| Crystal | Method | Modulus of rigidity [GPa] | Young modulus [GPa] | measured |
|---|---|---|---|---|
| C40 titanium disilicide | DFT-PBEsol | 124 | 293 | TiSi2 (Fddd): shear modulus 115 GPa, Young's modulus 260 GPa |